{"compound": "the gas-phase reaction SiEt4 + H2O → SiEt3(OH) + C2H6", "method": "r²SCAN-D4//PBE0-D3(BJ)", "remark": "not checked against measurements; the barrier from the reactants' complex may be much higher", "Δ‡H (one step, 298 K, from separated reactants) [kJ/mol]": 189.1}
{"compound": "surface step CH3CH(CH3)NC(CH3)O* + O* → CH3CH(CH2)NC(CH3)O* + OH* on the (0001) face of cobalt", "method": "rev-vdW-DF2", "length of the breaking C-H bond in the transition state [Å]": 1.52, "r(H···O) of the newly forming bond in the transition structure [Å]": 1.16, "absolute value of the transition-state imaginary frequency, frozen slab [cm^-1]": 1216, "q_Bader(ads) at the TS [e]": -1.50, "zero-point vibrational energy correction to the forward reaction barrier [eV]": -0.18}
{"compound": "Cr⁺ production in the gas phase through e⁻ + CrF → Cr⁺ + F + 2e⁻", "method": "r²SCAN-D4//ωB97X-D3(BJ)", "remark": "not checked against measurements", "thermochemical threshold at 0 K [eV]": 12.33}
{"compound": "aqueous [In(C3H6NO3)(H2O)4]²⁺", "system": "octahedral, singlet, ligand bound by 1 amine N and 1 carboxyl O, protonated at alcohol O; ligand, in any protonation state: L-serinate", "method": "B3LYP-D4/C-PCM with no outer waters", "d(O–H) of the most positively charged hydrogen [Å]": 0.974, "zero-point energy [kJ/mol]": 534.4, "number of atoms coordinated to In": 6}
{"compound": "hydrogenated amorphous silicon, with 10% H (modelled as H12Si108)", "system": "reaction Si-Si + NH3 → Si-NH2 + H-Si of one molecule with one Si-Si bond, at one 2.45 Å bond picked for a low product, with the attacked Si bonded to 1 H and 3 Si, and the leaving Si to 4 Si at angles of 109°, 119° and 122° to the bond", "method": "r²SCAN on r²SCAN+rVV10 geometries", "remark": "not checked against measurements; a learned potential made the glass; other bonds change too; some cells of the glass have a lower form; the energy may include a settling of the glass", "pre-reactive complex energy relative to the separated reactants (free molecule and empty glass) [eV]": -1.35}
{"compound": "otherwise H-terminated Ge(001)-(2×1)", "system": "reaction PH3(g) → PH2* + H* (dissociative adsorption) at the two atoms of one dimer (bare Ge and bare Ge), 2.56 nm² supercell", "method": "transition-state theory on HSE06-D3(BJ)//r²SCAN+rVV10", "remark": "r2SCAN+rVV10 missed its lab check on barriers", "log10 of the gas-surface reaction rate in s⁻¹ per free site at a reactant gas pressure of 1 Torr and 300 °C": 3.9, "log10 of the gas-surface reaction rate in s⁻¹ per free site at a reactant gas pressure of 1 Torr and 400 °C": 3.7, "log10 of the gas-surface reaction rate in s⁻¹ per free site at a reactant gas pressure of 1 Torr and 500 °C": 3.5, "log₁₀ of the first-order rate constant for reaction from the adsorbed state, in s⁻¹, at 300 °C": 5.4, "log₁₀ of the first-order rate constant for reaction from the adsorbed state, in s⁻¹, at 400 °C": 6.4, "log₁₀ of the first-order rate constant for reaction from the adsorbed state, in s⁻¹, at 500 °C": 7.1}
{"compound": "post-reactive complex for WCl5 + Si(NH2)4 → W(NH2)Cl4 + SiCl(NH2)3 (gas phase)", "system": "doublet; second reactant: a molecular model of an amino group; surface modeled: silicon nitride", "method": "ωB97M-V//ωB97X-D3(BJ)", "remark": "not checked against measurements; strong spin-orbit coupling is left out", "298 K enthalpy referenced to the isolated reactants [kJ/mol]": -149.7}
{"compound": "clean Si0.5Ge0.5(001)-(2×1) surface", "system": "reaction SiH4(g) → SiH3* + H* (dissociative adsorption) at the two atoms of one dimer (bare Si and bare Si), 2.46 nm² supercell", "method": "r²SCAN+rVV10", "remark": "not checked against measurements; one random arrangement of the alloy", "reactant adsorption energy (negative if bound) [eV]": -0.52, "reaction energy ΔE, separated reactants → product [eV]": -2.21}
{"compound": "amorphous In-Ga-Zn oxide (In:Ga:Zn = 2:1:2)", "system": "Ga atom (with a share of the trapped electrons; neighbours O at 1.90, 1.94 and 1.97 Å; nearest metal In at 2.75 Å; 1.58 Å from the defect) at an O vacancy (charge 0; the missing O was bonded to 3 In and 1 Ga; nearest metals Ga at 1.6 Å, In at 1.9 Å, In at 2.4 Å, In at 2.4 Å and Ga at 3.5 Å)", "method": "HSE06 on r²SCAN geometries", "remark": "such values missed their lab check; a learned potential made the glass", "⁷¹Ga C_Q [MHz]": -20.3, "ηQ": 0.27}
{"compound": "AlEt3 adsorbed on bare TiN(111), ending in Ti", "system": "coverage 1.08 per nm², reacted: split into AlC2H5 (on Ti), C2H2 (on Ti), 4 × H (on Ti) and C2H4 (on Ti), 2 Al-C and 4 C-H bonds opened", "method": "vdW-DF2", "remark": "the same calculation in r2SCAN+rVV10 missed its lab check; counts from the monomer, though the vapour can be largely dimers; other products may be lower", "E_ads for reactive adsorption from the gas phase (negative if exothermic) [eV]": -7.40}
{"compound": "CH3NH(ads) → CH3(ads) + NH(ads) on NiSi2(111) with Si termination", "method": "harmonic transition-state theory on optB88-vdW//rev-vdW-DF2", "remark": "the same calculation in rev-vdW-DF2 missed its lab check on barriers", "base-10 logarithm of the forward reaction rate constant in s⁻¹ at 200 °C": -13.8, "base-10 logarithm of the forward reaction rate constant in s⁻¹ at 300 °C": -9.2, "base-10 logarithm of the forward reaction rate constant in s⁻¹ at 400 °C": -5.9, "300 °C reverse rate constant per site at unit coverages, log10(k/s⁻¹)": -8.8}
{"compound": "a single Cu adatom on bare GaN(10-10)", "method": "DFT (PBEsol)", "remark": "the same calculation in r2SCAN+rVV10 missed its lab check on metal adatoms", "adatom adsorption energy E_ads (gas-phase atom as zero, negative if bound) [eV]": -2.387}
{"compound": "hexagonal Zr5AgIn3", "space_group": "P6_3/mcm, No. 193", "system": "r2SCAN lattice parameters and atomic positions", "method": "r²SCAN with spin–orbit coupling", "ballistic conductance per unit area across the (0001) plane [×10¹⁵ S/m²]": 0.597, "ballistic conductance per unit area across the (10-10) plane [×10¹⁵ S/m²]": 0.280, "ballistic conductance per unit area across the (11-20) plane [×10¹⁵ S/m²]": 0.279, "ballistic conductance per unit area across the (10-11) plane [×10¹⁵ S/m²]": 0.508}
{"compound": "a-MoO3 with 4.1 OH/nm² (Mo native oxide model)", "system": "reaction O-H* + HfCl4 → O-HfCl3* + HCl at a full inhibitor layer of aniline (bound by aniline + OH* → C6H6N* + H2O; 2.7 per nm²), surface cell area 1.46 nm²", "method": "HSE06-D3(BJ)//r²SCAN+rVV10", "remark": "not checked against measurements; from a constrained structure, not a true saddle; one patch of a glass that a learned potential made", "saddle-point energy relative to the isolated reactants [eV]": -0.61, "activation energy from the adsorbed state [eV]": 0.76, "ETS(inhibited) − ETS(uninhibited), each at its best site [eV]": -0.10}
{"compound": "the gas-phase abstraction Ru(dmpd)2 + H → Ru(CH3C(CH2)CHC(CH2)CH2)(dmpd) + H2", "system": "dmpd: 2,4-dimethylpentadienyl", "method": "ωB97M-V//ωB97X-D3(BJ)", "remark": "this method missed its lab check on activation energies", "activation enthalpy ΔH‡ at 298 K for the doublet pathway from isolated reactants [kJ/mol]": 33.9}
{"compound": "amorphous In-Zn oxide (In:Zn = 1:3)", "system": "O atom (bonded to 2 In and 2 Zn; 2.77 Å from the defect) at an O vacancy (charge +2; the missing O was bonded to 2 In and 2 Zn; nearest metals In at 2.1 Å, Zn at 2.6 Å, Zn at 2.6 Å, In at 2.7 Å and Zn at 3.2 Å)", "method": "LAK on r²SCAN geometries", "remark": "such values missed their lab check; a learned potential made the glass; includes a lasting rearrangement of the glass", "¹⁷O C_Q [MHz]": 3.47}
{"compound": "InMe3 adsorbed on bare α-quartz SiO2(0001), closed by siloxane bridges", "system": "adsorbed as the whole molecule, 0.70 per square nanometre", "method": "r²SCAN+rVV10", "remark": "not checked against measurements", "adsorption energy, defined as E(adsorbate/surface) − E(surface) − E(free adsorbate) [eV]": -0.55}
{"compound": "tetragonal Ti2N", "space_group": "P4_2/mnm, No. 136", "system": "Ni_N, element-rich limits at μi = μi(pure element) or where a vacancy formation energy reaches zero, other compounds neglected", "method": "RPBE on r²SCAN geometries", "remark": "not checked against measurements", "defect formation energy of dissolved Ni, Ti-rich chemical potentials, bulk Ni reference [eV]": 1.87, "defect formation energy of dissolved Ni, N-rich chemical potentials, bulk Ni reference [eV]": 5.42}
{"compound": "reaction Ru(C6H6)(chd)* → Ru(cyclo[CCHCHCHCHCH])(chd)* + H* on Ru(0001) precovered with 7.5 O per nm²", "system": "1.59 nm² cell, chd: 1,3-cyclohexadiene", "method": "rev-vdW-DF2", "remark": "the barrier may be too high, as the path starts above the reactants' lowest state", "length of the breaking C-H bond in the transition state [Å]": 1.60, "absolute value of the transition-state imaginary frequency, frozen slab [cm^-1]": 765, "q_Bader(ads) at the TS [e]": 0.09, "zero-point vibrational energy correction to the forward reaction barrier [eV]": -0.17}
{"compound": "bare Cu(111)", "system": "tetrakis(dimethylamido)hafnium adsorbed on a full inhibitor layer of methanethiol (bound by MeSH → CH3S* + ½ H2; 6.1 per nm²), 1.48 nm² cell", "method": "r²SCAN+rVV10", "d_min(N_molecule–H_inhibitor) [Å]": 2.57, "precursor Hf height relative to the top of the undisturbed layer (highest heavy atom) [Å]": 3.6, "Q_Bader(adsorbate) [e]": 0.01}
{"compound": "the gas-phase dissociative electron attachment e⁻ + CH3CF2 → CF2⁻ + CH3", "system": "parent molecule: 1,1-difluoroethyl radical", "method": "r²SCAN-D4//ωB97X-D3(BJ)", "remark": "not checked against measurements", "thermochemical threshold at 0 K [eV]": 2.28}
{"compound": "the gas-phase dissociation SiF2(NiPr2)⁻ → SiF(NiPr2) + F⁻", "method": "ωB97M-V//ωB97X-D3(BJ)", "remark": "not checked against measurements", "dissociation energy D_0 [eV]": 2.88}
{"compound": "amorphous Al2O3 with 7.2×10¹⁴ OH/cm²", "system": "reaction O-H* + MoO2Cl2 → O-MoO2Cl* + HCl at a full inhibitor layer of pivalic acid (bound by tBuCOOH + OH* → C5H9O2* + H2O; 3.6 per nm²), less one molecule per cell,, surface cell area 1.11 nm²", "method": "ωB97M-V//r²SCAN+rVV10", "remark": "not checked against measurements; one patch of a glass that a learned potential made; the slab has a lower form", "overall energy change of reaction from isolated reactants to isolated products [eV]": -0.26}
{"compound": "vapor-phase elimination of atomic H from AlH2(NH3) to give AlH(NH3)", "method": "CCSD(T)//ωB97X-D3(BJ)", "remark": "not checked against measurements", "BDE at 0 K [eV]": 2.50}
{"compound": "amorphous phase of In-Ga-Zn-O with 1:1:4 cation stoichiometry", "system": "nearest metal to an H on metal at interstitial H (charge -1)", "method": "LAK ΔSCF on r²SCAN geometries", "remark": "not checked against measurements; a learned potential made the glass; without the cell's charged background, about 0.2 eV higher per unit of positive charge; some sites include a lasting rearrangement of the glass; most sites probably have a lower form", "average Ga 2p binding energy shift for 4 sites occupied by Ga, with respect to the Ga average in the defect-free film [eV]": -0.13, "min. ΔBE(Ga 2p) (4 Ga sites, vs. mean Ga BE of the defect-free film) [eV]": -0.40, "Eb(Ga 2p, highest of 4 Ga sites) − Eb(Ga 2p, defect-free film mean) [eV]": 0.34, "average Zn 2p binding energy shift for 10 sites occupied by Zn, with respect to the Zn average in the defect-free film [eV]": 0.19, "min. ΔBE(Zn 2p) (10 Zn sites, vs. mean Zn BE of the defect-free film) [eV]": -0.02, "Eb(Zn 2p, highest of 10 Zn sites) − Eb(Zn 2p, defect-free film mean) [eV]": 0.47}
{"compound": "NiCl2(10-14)", "system": "reaction Ni* + CH3CN(g) → Ni(CH3CN)* at a top Ni atom (originally bonded to 5 Cl), 1.44 nm² cell", "method": "RPBE//r²SCAN+rVV10", "remark": "not checked against measurements", "reaction energy for uptake of the ligand [eV]": -0.36}
{"compound": "alpha-quartz GeO2", "system": "W_Ge", "method": "hybrid DFT (HSE06)", "remark": "spin-orbit coupling matters here, and is left out; less sure for a partly filled d or f shell; the host's gap may be too narrow", "E(2+/+) - E_VBM [eV]": 3.36, "E_CBM - E(2+/+) [eV]": 2.49, "E(+/0) - E_VBM [eV]": 4.89, "E_CBM - E(+/0) [eV]": 0.96}
{"compound": "Co(acac)3 adsorbed on Co/Si-terminated CoSi(100) precovered with 15.4 Si per nm²", "system": "1.56 nm² cell, acac: acetylacetonate", "method": "rev-vdW-DF2", "remark": "this method missed its lab check on clean surfaces; the surface itself rearranges; the layer is metastable", "energy of adsorption (negative = exothermic) [eV]": -1.04, "E_ads − E_ads(clean surface), positive if weaker [eV]": 1.12}
{"compound": "NO* on Mo(111)", "system": "supercell area of 1.2 nm²", "method": "RPBE//rev-vdW-DF2", "remark": "the surface itself rearranges; at best metastable in rev-vdW-DF2; a forced packing, past saturation", "integral adsorption energy per adsorbate at 17.5 nm⁻² (negative if bound) [eV]": -1.34}
{"compound": "amorphous In-Ga-Zn oxide (In:Ga:Zn = 1:3:6)", "system": "O atom (bonded to 1 In and 3 Zn; 3.21 Å from the defect) at interstitial H (charge -1; as a hydroxyl; nearest metals Ga at 2.3 Å, Zn at 2.4 Å, Zn at 2.7 Å, Zn at 2.8 Å and In at 3.0 Å)", "method": "DFT (r2SCAN)", "remark": "not checked against measurements; a learned potential made the glass; metals trap two of the electrons, and in HSE06 such forms are almost never as stable as charge +1; without the cell's charged background, about 0.2 eV higher per unit of positive charge; with the core hole its sign may differ", "O 1s binding energy shift in the initial-state approximation, relative to the O mean in the pristine film [eV]": -0.23, "O 1s BE shift (initial state only, same atom, defective minus pristine) [eV]": -0.01}
{"compound": "one additional Cl atom incorporated in an amorphous Ru50Ta50 matrix", "system": "without quantum tunnelling, averaged across cells", "method": "r²SCAN + harmonic transition-state theory", "remark": "not checked against measurements; a site's energy may be too low, if the glass itself settled; an unconverged hop may be higher; for H in metallic glasses such barriers are mostly above the measured ones; a learned potential made the glass; may be off by several orders of magnitude", "base-10 logarithm of the diffusivity in m²/s at 25 °C": -44.2, "base-10 logarithm of the diffusivity in m²/s at 100 °C": -36.7, "base-10 logarithm of the diffusivity in m²/s at 400 °C": -23.4}
{"compound": "HF attack on a SiF3-OSi(OSiH3)3 cluster representing SiO2 with Si–O bond rupture in aqueous medium", "system": "3 extra explicit H2O, [etchant] = 1 M, associative pathway", "method": "ωB97M-V/SMD//B3LYP-D4", "remark": "this method missed its lab check; in ωB97M-V/SMD it lies below a neighboring minimum, so is no barrier from that side", "Gibbs energy ΔG of transition state 3 (hydrogen transfer step) with respect to infinitely separated reactants at 25 °C [kJ/mol]": -3.9}